[PET-OMat-S (machine-learned potential)] MoO6Ta3 (R3): B0 = 221 GPa